First-principles data

[r2SCAN] WAs2 (C2/m): formation energy from the elements = -0.07 eV atom⁻¹